Calculated properties

| formula | space group | functional | result |
|---|---|---|---|
| CdC6O2N10H8 | P21/c | r2SCAN+rVV10 | crystal density 1.95 g/cm³; energy relative to the most stable decomposition products 158 meV atom⁻¹; E_coh per atom 4.65 eV/atom |
| Nb2Se | P4/nmm | vdW-DF3-opt2 | crystal density 7.80 g/cm³; energy relative to the most stable decomposition products 9 meV atom⁻¹; total DOS at the Fermi energy 0.65 per eV per atom |
| ScNi4Sn | F-43m | r2SCAN | crystal density 8.29 g/cm³; energy relative to the most stable decomposition products -20 meV atom⁻¹; E_coh per atom 4.67 eV/atom; total DOS at the Fermi energy 0.72 per eV per atom |
| cubic CaGdPt₄ | F4̄3m, no. 216 | r2SCAN | crystal density 14.45 g/cm³; energy relative to the most stable decomposition products 5 meV atom⁻¹; E_coh per atom 5.88 eV/atom; total DOS at the Fermi energy 0.72 per eV per atom |